HSE06 predicts that a Ga vacancy near the interface of pseudomorphic In0.5Ga0.5As on InP(001) (8.1 Å into the In0.5Ga0.5As from interface 1, at a site bonded to 4 As) (remark: one site in one model; one charge is only metastable; the defect moves or rebonds away from this site; not converged with the cell's size; this method missed its lab check) has a vertical level above valence band of In0.5Ga0.5As (charge +1 to 0) of 1.25 eV, a relaxation energy after the vertical transition (charge +1 to 0) of 0.31 eV, a vertical level above valence band of In0.5Ga0.5As (charge 0 to +1) of 0.56 eV, a relaxation energy after the vertical transition (charge 0 to +1) of 0.37 eV and a mass-weighted displacement ΔQ between the charge states (+1/0) of 5.6 amu^½ Å.